Simulation summary

A surface Ru atom (bonded to 6 Al and 4 Ru, and to Cl of the adsorbate; 0.1 Å above the adsorbate-free surface's top heavy atom; one of 2 alike) beside adsorbed atomic Cl on bare RuAl(110) (coverage 1.00 per nm²) was studied in PBEsol ΔSCF on r2SCAN+rVV10 geometries (remark: its lab check passed, but had no case like this), where its core-level Ru 3d5/2 binding-energy shift (relative to the substrate's own line) equals 0.00 eV.